DFT results

Within r²SCAN+U, MgMn5Ti(PO4)6 [P1] is found to have an E_f of -2.5 eV atom⁻¹.
SrMg6Ni6 [Immm] was studied in DFT (r2SCAN), where its E_f equals -0.1 eV atom⁻¹.
Within DFT (r2SCAN), W2Fe5SiB2 [P4/mbm] is found to have an E_f of -0.2 eV atom⁻¹.
Fe3Co4 [R-3m] was studied in DFT (r2SCAN), where its E_f equals -0.1 eV atom⁻¹.
Experimentally, Na2S2O6 (phase not stated) has a formation enthalpy of -399.9 kcal/mol (298 K). Within DFT (r2SCAN), Na2S2O6 [P-31m] is found to have an E_f of -1.7 eV atom⁻¹.
Li2TaO3 [Fddd] was studied in DFT (r2SCAN), where its E_f equals -2.6 eV atom⁻¹.
CeTeCl [Pnma] was studied in r²SCAN+rVV10, where its E_f equals -2.2 eV atom⁻¹.
Within DFT (r2SCAN), TiW2Cr [F-43m] is found to have an E_f of 0.1 eV atom⁻¹.
Pd6Au5Al [Immm] was studied in DFT (r2SCAN), where its E_f equals -0.3 eV atom⁻¹.
Ta2Fe3Pt [P63/mmc] was studied in DFT (r2SCAN), where its E_f equals -0.2 eV atom⁻¹.
Within DFT (r2SCAN), Mg2AuZn3 [R-3m] is found to have an E_f of -0.3 eV atom⁻¹.
Within r²SCAN+rVV10, Fr4ICl3 [Cmmm] is found to have an E_f of -2.1 eV atom⁻¹.
(H3O)2SnCl6·8H2O [P21/c] was studied in r²SCAN+rVV10, where its E_f equals -1.1 eV atom⁻¹.
Within DFT (r2SCAN), Sr10Ca [C2/m] is found to have an E_f of 0.0 eV atom⁻¹.
Cs2SbI5 [I4mm] was studied in r²SCAN+rVV10, where its E_f equals -1.1 eV atom⁻¹.
YCu2Sn2 [C2/m] was studied in DFT (r2SCAN), where its E_f equals -0.4 eV atom⁻¹.
Within DFT (r2SCAN), FeRh4Pt5 [Pmmm] is found to have an E_f of -0.1 eV atom⁻¹.
Within r²SCAN+rVV10, Cu2ZrBr6 [R-3] is found to have an E_f of -1.0 eV atom⁻¹.
Within DFT (r2SCAN), Cs4Nb3Si4O17 [C2/m] is found to have an E_f of -2.8 eV atom⁻¹.
Sr4Pd5P5 [Cmcm] was studied in DFT (r2SCAN), where its E_f equals -1.1 eV atom⁻¹.
Within DFT (r2SCAN), YbAuAl [Pnma] is found to have an E_f of -0.8 eV atom⁻¹.
La4O4(PO4)Cl [Pmn21] was studied in DFT (r2SCAN), where its E_f equals -3.5 eV atom⁻¹.
Li2PaPuCl8 [P-1] was studied in r²SCAN+U, where its E_f equals -2.2 eV atom⁻¹.
KMn6(P3O10)(P2O7)2 [P21/m] was studied in r²SCAN+U, where its E_f equals -2.5 eV atom⁻¹.
AgZn2 [C2/m] was studied in DFT (r2SCAN), where its E_f equals 0.0 eV atom⁻¹.
Ho8CoIn3 [P63mc] was studied in DFT (r2SCAN), where its E_f equals -0.4 eV atom⁻¹.
Ca4AuIn [P21/m] was studied in DFT (r2SCAN), where its E_f equals -0.5 eV atom⁻¹.
Sr2Au2Bi [Cmmm] was studied in r²SCAN+rVV10, where its E_f equals -0.9 eV atom⁻¹.
Within DFT (r2SCAN), CeCuOS [P4/nmm] is found to have an E_f of -2.2 eV atom⁻¹.
Within DFT (r2SCAN), La2Ir2Au [Immm] is found to have an E_f of -0.8 eV atom⁻¹.
PdSeBr3 [C2/c] was studied in r²SCAN+rVV10, where its E_f equals -0.3 eV atom⁻¹.
Within DFT (r2SCAN), CuPtSe4 [P2/m] is found to have an E_f of -0.2 eV atom⁻¹.